Calculated properties

Ba₂Ga₂SiO₇ (P2₁) by DFT-r2SCAN => dNN(Si–O) 1.60 angstrom, dNN(Ga–O) 1.78 angstrom, dNN(Ba–O) 2.57 angstrom
MgNiIrZn (F-43m) by DFT-r2SCAN => dNN(Mg–Ir) 2.59 angstrom, dNN(Mg–Ni) 2.59 angstrom, dNN(Ni–Zn) 2.59 angstrom
C15H18N2O (P1) by r2SCAN+rVV10 => dNN(H–N) 1.01 angstrom, dNN(C–H) 1.08 angstrom, dNN(C–N) 1.36 angstrom, shortest C–C distance 1.38 angstrom, dNN(C–O) 1.44 angstrom
Ra₂NiSb₂ (C2/m) by r2SCAN+rVV10 => dNN(Ni–Sb) 2.49 angstrom, dNN(Ra–Sb) 3.58 angstrom
La2Ni3PdGa2 (P3m1) by DFT-r2SCAN => dNN(Ni–Ga) 2.47 angstrom, dNN(Pd–Ga) 2.56 angstrom, dNN(La–Ni) 2.74 angstrom
CaRuGa₄ (Pmma) by DFT-r2SCAN => dNN(Ru–Ga) 2.37 angstrom, dNN(Ca–Ru) 3.01 angstrom
Na₂SrGdF₈ (I4̄m2) by DFT-r2SCAN => dNN(Gd–F) 2.29 angstrom, dNN(Na–F) 2.43 angstrom, dNN(Sr–F) 2.46 angstrom
BaZrSiO5 (C2/c) by DFT-r2SCAN => dNN(Si–O) 1.65 angstrom, dNN(Zr–O) 2.00 angstrom, dNN(Ba–O) 2.51 angstrom
Cs2AmO2F4 (C2/m) by DFT-r2SCAN => dNN(Am–O) 1.76 angstrom, dNN(Am–F) 2.21 angstrom, dNN(Cs–F) 3.05 angstrom
CsSc(SeO₃)₂ (Pnma) by DFT-r2SCAN => dNN(Se–O) 1.70 angstrom, dNN(Sc–O) 2.06 angstrom, dNN(Cs–O) 3.12 angstrom
ZnCrSF₅ (P1) by r2SCAN+U => dNN(Cr–F) 1.89 angstrom, shortest S–S distance 1.93 angstrom, dNN(Zn–F) 1.93 angstrom, dNN(S–F) 1.95 angstrom
C₁₈H₃₄B₂FeN₂ (P1̄) by r2SCAN+rVV10 => dNN(H–C) 1.08 angstrom, dNN(H–B) 1.22 angstrom, shortest C–C distance 1.43 angstrom, dNN(N–C) 1.48 angstrom, dNN(Fe–C) 2.03 angstrom
CuMn₂CrO₆ (P1) by r2SCAN+U => dNN(Mn–O) 1.88 angstrom, dNN(Cu–O) 1.93 angstrom, dNN(Cr–O) 1.94 angstrom
C₁₃H₈BrNOS (P2₁) by r2SCAN+rVV10 => dNN(C–H) 1.08 angstrom, dNN(C–N) 1.31 angstrom, shortest C–C distance 1.38 angstrom, dNN(O–S) 1.49 angstrom, dNN(C–Br) 1.90 angstrom
UAuSb₂ (P4/nmm) by DFT-r2SCAN => dNN(Au–Sb) 2.88 angstrom, shortest Sb–Sb distance 3.12 angstrom, dNN(U–Sb) 3.21 angstrom
Tl₂GeIBrCl₂ (I4mm) by r2SCAN+rVV10 => dNN(Ge–Cl) 2.57 angstrom, dNN(Ge–Br) 2.71 angstrom, dNN(Ge–I) 3.08 angstrom, dNN(Tl–Br) 3.30 angstrom, dNN(Tl–I) 3.34 angstrom
Ti₂NbV (F4̄3m) by DFT-r2SCAN => dNN(Ti–Nb) 2.81 angstrom, shortest Ti–Ti distance 2.81 angstrom, dNN(Ti–V) 2.81 angstrom
Rb₆CrP₄ (P6₃mc) by r2SCAN+rVV10 => dNN(Cr–P) 2.19 angstrom, dNN(Rb–P) 3.32 angstrom
YIrIn₂ (Cmcm) by DFT-r2SCAN => dNN(Ir–In) 2.76 angstrom, dNN(Y–Ir) 2.98 angstrom
Sc8PtZn2 (C2/m) by DFT-r2SCAN => dNN(Sc–Zn) 2.67 angstrom, dNN(Sc–Pt) 2.72 angstrom
Cu2Au5Al2 (P1) by DFT-r2SCAN => dNN(Au–Al) 2.57 angstrom, dNN(Cu–Al) 2.61 angstrom, dNN(Cu–Au) 2.63 angstrom
C2H8NO6P (P21/c) by r2SCAN+rVV10 => dNN(H–O) 1.01 angstrom, dNN(H–N) 1.02 angstrom, dNN(C–H) 1.09 angstrom, dNN(C–O) 1.22 angstrom, dNN(P–O) 1.50 angstrom
VRuIrAl (F-43m) by DFT-r2SCAN => dNN(Ru–Al) 2.60 angstrom, dNN(V–Ir) 2.60 angstrom, dNN(V–Ru) 2.60 angstrom
Ti₂IrPt (Cmmm) by DFT-r2SCAN => dNN(Ti–Ir) 2.74 angstrom, dNN(Ti–Pt) 2.74 angstrom